CGeSi2 in P3m1 (at 6 GPa) was studied in PBEsol, where its ΔV/V_0 equals -5.325 %.

PtS6SnTa in P3m1 (at 2 GPa) was studied in rev-vdW-DF2, where its ΔV/V_0 equals -4.815 %.

Mo3ReS8 in P-6m2 (at 1 GPa) was studied in PBE+D3(BJ), where its ΔV/V_0 equals -1.812 %.

Within PBE+D3(BJ), bulk Janus 3R-MoSSe (at 2 GPa) is found to have a ΔV/V_0 of -3.362 %.

Within PBE, Se4SnZr in P-4m2 (at 1 GPa) is found to have a ΔV/V_0 of -1.804 %.

Br2MoP2W in P-6m2 (at 1 GPa) was studied in rev-vdW-DF2, where its ΔV/V_0 equals -1.506 %.

MoNbSe2Te2 in P-6m2 (at 1.5 GPa) was studied in PBE+D3(BJ), where its ΔV/V_0 equals -3.081 %.

Sr2TiZrO6 in P4/mmm (at 6 GPa) was studied in PBEsol, where its ΔV/V_0 equals -3.203 %.

Rh5B4 in P63/mmc (at 20 GPa) was studied in r2SCAN, where its ΔV/V_0 equals -6.208 %.

Fe2Ni in I4/mmm (at 1.5 GPa) was studied in PBE, where its ΔV/V_0 equals -0.905 %.

LiTaO3 in R-3c (at 8 GPa) was studied in PBEsol, where its ΔV/V_0 equals -4.385 %.

Within PBEsol, Cu2IrN6Re in R-3 (at 12 GPa) is found to have a ΔV/V_0 of -4.248 %.

Bi2HfSb4Sr in P4/mmm (at 1 GPa) was studied in PBEsol, where its ΔV/V_0 equals -1.571 %.

Within PBEsol, I5Pb2Rb in I4/mcm (at 2 GPa) is found to have a ΔV/V_0 of -9.181 %.

Within PBEsol, Fe2SiSn in P-6m2 (at 9 GPa) is found to have a ΔV/V_0 of -4.812 %.

Within PBEsol, BiFe2LaO6 in R32 (at 5 GPa) is found to have a ΔV/V_0 of -2.902 %.